Calculated properties

Within r2SCAN, a Zn atom (bonded to 4 O; 2.27 Å from the defect) at an O vacancy holding two H (charge +2; as one H on metal and a hydroxyl; the missing O was bonded to 1 In and 3 Zn; nearest metals Zn at 1.8 Å, In at 2.0 Å, Zn at 2.4 Å, Zn at 2.4 Å and In at 3.6 Å) in amorphous In-Ga-Zn oxide (In:Ga:Zn = 5:1:6) (remark: such values missed their lab check; a learned potential made the glass; includes a lasting rearrangement of the glass; the sign means little, as η is near 1) is found to have a ⁶⁷Zn C_Q of 13.8 MHz and a quadrupole asymmetry parameter η of 0.94.
Within LAK on r²SCAN geometries, a Zn atom (bonded to 4 O at 1.98 to 2.05 Å) in a-In–Ga–Zn–O with cation ratio In:Ga:Zn = 1:1:4 (defect-free, melt-quenched sample 3) (remark: such values missed their lab check; a learned potential made the glass) is found to have a ⁶⁷Zn C_Q of 13.3 MHz.
A Zn atom (bonded to 6 O; 3.92 Å from the defect) at an O vacancy holding two H (charge 0; as two H on metals; the missing O was bonded to 3 In and 1 Ga; nearest metals Ga at 1.7 Å, In at 2.1 Å, In at 2.3 Å, In at 2.6 Å and Zn at 3.4 Å) in InGaZnO$_{4}$ with an amorphous structure was studied in r2SCAN (remark: such values missed their lab check; a learned potential made the glass), where its ⁶⁷Zn C_Q equals 17.2 MHz and its quadrupole asymmetry parameter η equals 0.33.
A Zn atom (bonded to 4 O at 1.91 to 2.06 Å) in a-In–Ga–Zn–O with cation ratio In:Ga:Zn = 1:1:2 (defect-free, melt-quenched sample 4) was studied in LAK on r²SCAN geometries (remark: such values missed their lab check; a learned potential made the glass), where its ⁶⁷Zn C_Q equals 15.1 MHz.
A Zn atom (bonded to 4 O; 3.47 Å from the defect) at interstitial H (charge -1; as a hydroxyl; nearest metals Zn at 2.2 Å, In at 2.5 Å, In at 2.6 Å, Ga at 2.7 Å and Zn at 2.7 Å) in amorphous In-Ga-Zn oxide (In:Ga:Zn = 2:2:1) was studied in r2SCAN (remark: such values missed their lab check; a learned potential made the glass; metals trap two of the electrons, and in HSE06 such forms are almost never as stable as charge +1; includes a lasting rearrangement of the glass), where its ⁶⁷Zn C_Q equals -17.3 MHz and its quadrupole asymmetry parameter η equals 0.66.
Within r2SCAN, a Zn atom (bonded to 4 O; 3.98 Å from the defect) at an O vacancy holding two H (charge +2; as one H on metal and a hydroxyl; the missing O was bonded to 1 In and 3 Zn; nearest metals Zn at 2.0 Å, Zn at 2.3 Å, Zn at 2.4 Å, In at 2.4 Å and Zn at 3.2 Å) in amorphous indium-zinc oxide (1:3 In:Zn) (remark: such values missed their lab check; a learned potential made the glass) is found to have a ⁶⁷Zn C_Q of -21.4 MHz and a quadrupole asymmetry parameter η of 0.44.
Within r2SCAN, a Zn atom (with a share of the trapped electrons; neighbours O at 1.98, 2.04 and 2.19 Å; nearest metal Ga at 2.37 Å; 2.45 Å from the defect) at interstitial H (charge -1; as a hydroxyl; nearest metals Ga at 2.3 Å, Zn at 2.5 Å, Ga at 2.8 Å, Zn at 2.8 Å and Ga at 2.9 Å) in a-In–Ga–Zn–O with cation ratio In:Ga:Zn = 1:3:2 (remark: such values missed their lab check; a learned potential made the glass; metals trap two of the electrons, and in HSE06 such forms are almost never as stable as charge +1) is found to have a ⁶⁷Zn C_Q of 22.6 MHz and a quadrupole asymmetry parameter η of 0.71.
Within HSE06 on r²SCAN geometries, a Zn atom (bonded to 4 O; 3.79 Å from the defect) at an O vacancy (charge +2; the missing O was bonded to 2 In and 2 Zn; nearest metals Zn at 1.8 Å, In at 2.3 Å, Zn at 2.9 Å, In at 2.9 Å and Zn at 3.2 Å) in a-In–Ga–Zn–O with cation ratio In:Ga:Zn = 2:1:2 (remark: such values missed their lab check; a learned potential made the glass) is found to have a ⁶⁷Zn C_Q of 19.4 MHz.
A Zn atom (bonded to 4 O at 1.90 to 2.01 Å) in a-In–Ga–Zn–O with cation ratio In:Ga:Zn = 5:1:3 (defect-free, melt-quenched sample 2) was studied in r²SCAN with semicore states (remark: such values missed their lab check; a learned potential made the glass), where its ⁶⁷Zn C_Q equals 17.0 MHz.
Within HSE06 on r²SCAN geometries, a Zn atom (bonded to 4 O at 1.91 to 1.99 Å) in a-In–Ga–Zn–O with cation ratio In:Ga:Zn = 1:3:6 (defect-free, melt-quenched sample 2) (remark: such values missed their lab check; a learned potential made the glass) is found to have a ⁶⁷Zn C_Q of -14.5 MHz.
Within r2SCAN, a Zn atom (bonded to 3 O and 1 H; to 4 O without the defect; 1.69 Å from the defect) at an O vacancy holding one H (charge -1; as H on metal; the missing O was bonded to 2 Ga and 1 Zn; nearest metals Ga at 1.3 Å, Ga at 2.0 Å, Zn at 2.1 Å, Ga at 3.1 Å and Ga at 3.3 Å) in amorphous Ga-Zn oxide (Ga:Zn = 2:1) (remark: such values missed their lab check; a learned potential made the glass; metals trap two of the electrons, and in HSE06 such forms are almost never as stable as charge +1; the sign means little, as η is near 1) is found to have a ⁶⁷Zn C_Q of -26.8 MHz and a quadrupole asymmetry parameter η of 0.94.
Within r2SCAN, a Zn atom (bonded to 4 O; 2.83 Å from the defect) at an O vacancy holding one H (charge +1; as H on metal; the missing O was bonded to 3 In; nearest metals In at 2.0 Å, In at 2.5 Å, Zn at 2.8 Å, In at 2.9 Å and In at 3.3 Å) in a-In–Ga–Zn–O with cation ratio In:Ga:Zn = 4:2:3 (remark: such values missed their lab check; a learned potential made the glass) is found to have a ⁶⁷Zn C_Q of -20.0 MHz and a quadrupole asymmetry parameter η of 0.79.
Within HSE06 on r²SCAN geometries, a Zn atom (bonded to 4 O at 1.93 to 2.07 Å) in amorphous In-Zn oxide (In:Zn = 1:1) (defect-free, quenched sample 3) (remark: such values missed their lab check; a learned potential made the glass) is found to have a ⁶⁷Zn C_Q of 15.8 MHz.
A Zn atom (bonded to 4 O; 2.70 Å from the defect) at an O vacancy holding one H (charge -1; as H on metal; the missing O was bonded to 1 In, 2 Ga and 1 Zn; nearest metals Ga at 1.3 Å, In at 1.7 Å, Zn at 2.7 Å, Ga at 3.1 Å and Zn at 3.3 Å) in a-In–Ga–Zn–O with cation ratio In:Ga:Zn = 2:1:3 was studied in LAK on r²SCAN geometries (remark: such values missed their lab check; a learned potential made the glass; metals trap two of the electrons, and in HSE06 such forms are almost never as stable as charge +1), where its ⁶⁷Zn C_Q equals 30.2 MHz.
A Zn atom (bonded to 4 O; 3.97 Å from the defect) at an O vacancy holding one H (charge -1; as H on metal; the missing O was bonded to 1 In, 2 Ga and 1 Zn; nearest metals Ga at 1.6 Å, In at 1.8 Å, Ga at 2.1 Å, Zn at 2.6 Å and Zn at 3.6 Å) in a-In–Ga–Zn–O with cation ratio In:Ga:Zn = 1:2:1 was studied in r2SCAN (remark: such values missed their lab check; a learned potential made the glass; metals trap two of the electrons, and in HSE06 such forms are almost never as stable as charge +1), where its ⁶⁷Zn C_Q equals 16.5 MHz and its quadrupole asymmetry parameter η equals 0.54.
Within LAK on r²SCAN geometries, a Zn atom (bonded to 4 O; 3.90 Å from the defect) at an O vacancy (charge +2; the missing O was bonded to 4 Zn; nearest metals Zn at 2.4 Å, Zn at 2.5 Å, Zn at 2.5 Å, Zn at 2.7 Å and Zn at 3.6 Å) in amorphous gallium-zinc oxide (1:5 Ga:Zn) (remark: such values missed their lab check; a learned potential made the glass; the sign means little, as η is near 1) is found to have a ⁶⁷Zn C_Q of 38.6 MHz.
A Zn atom (bonded to 4 O and 1 H; to 4 O without the defect; 1.86 Å from the defect) at interstitial H (charge -1; as H on metal; nearest metals Zn at 1.6 Å, Zn at 1.9 Å, Ga at 2.2 Å, Ga at 3.0 Å and Ga at 3.1 Å) in amorphous gallium-zinc oxide (1:1 Ga:Zn) was studied in LAK on r²SCAN geometries (remark: such values missed their lab check; a learned potential made the glass; usually not the lowest form at this charge), where its ⁶⁷Zn C_Q equals 16.0 MHz.